Simulation summary

When a single H2S molecule on freestanding graphene with a pore formed by removing one six-carbon ring and substituting N for the 6 edge atoms is calculated with r²SCAN+rVV10 (remark: r2SCAN+rVV10 missed its lab check on the few such cases measured; assumes that the spin changes freely; the molecule can also react with the sheet), the barrier to pass through the sheet from its deepest physisorption well is 1.28 eV.